thallium(I) orthovanadate (Imm2), -1.5% uniaxial strain parallel to [100] by LDA => theoretical bandgap energy 2.4 eV
CaReF6 (R-3), +2% biaxial strain in the (11-20) plane by PBEsol+SOC => net magnetization 0.4 μB/atom
Zr3S2SeTe3 (Cm), at 6 GPa by rVV10 (remark: without LO-TO splitting) => highest Γ-point phonon frequency 318 cm-1
PbInN (P4/nmm) by PET-MAD-S 1.6 (machine-learned potential) => wavenumber of the lowest-lying optical phonon at the Brillouin zone centre (negative if imaginary) -189.2 cm-1
SrTiSb (I4/mmm) by GGA-PBEsol => cell volume per atom 27 Å³ per atom
Y$_{2}$RhGe (Amm2), using the Y$_{2}$AuGe cell parameters by r²SCAN => N(E) within ~0.2 eV of E$_{F}$ 0.761 states/eV per atom, avg. Fermi velocity v$_{F}$ 3.051 10⁵ m/s
KAgF$_{2}$ (R$\bar{3}$m) by r²SCAN => wavenumber of the lowest-lying optical phonon at the Brillouin zone centre (negative if imaginary) 85.82 cm-1, average electronic part of the relative permittivity 2.470, static refractive index n(0) averaged over directions 1.572, signed birefringence (n$_{ε}$ − n$_{ω}$) -0.068
MgSc$_{2}$In$_{3}$ (P2/m) by optB88-vdW => N(E) within ~0.4 eV of E$_{F}$ 0.653 states/eV per atom